| formula | system | functional | calculated band gap [eV] |
|---|---|---|---|
| SnAsSe3 | sheet, two stacked monolayers, same orientation, selenium above deeper-lying selenium | HSE06+D3(BJ) | 0.00 |